First-principles data

Q: What does rev-vdW-DF2 give for Ta3CN2(010) [Amm2, #38] (4.6 Å thick)?
A: The electronic DOS in a window of about ±0.2 eV centered on the Fermi energy is 0.991 states/eV per atom.